With DFT (r2SCAN), we obtain for Pt on Al's site in Al7BN8 (Cm) (an ordered alloy, on the 4b site with 4 N neighbours at a mean 1.90 Å) (remark: the spin is unsure) a local moment on the Pt atom (charge +2, in its PAW sphere) of 0.12 μB, a local moment on the Pt atom (charge 0, in its PAW sphere) of 0.43 μB and a local moment on the Pt atom (charge -2, in its PAW sphere) of 0.41 μB.